First-principles data

formula  symmetry  method  remark  heat of formation [eV/atom]
In<sub>4</sub>N<sub>3</sub>P  P3m1, No. 156  PET-OMat-S (machine-learned potential)  -  0.08
ZrNbN<sub>2</sub>  P3m1, No. 156  WC  doubtful: it includes the strain energy of another functional's geometry  -1.57
In<sub>2</sub>GaP<sub>2</sub>Sb  I4mm, No. 107  PET-OMat-S (machine-learned potential)  -  0.13
Ti<sub>2</sub>PdNiSi<sub>4</sub>  Pm, No. 6  DFT-r2SCAN  -  -0.43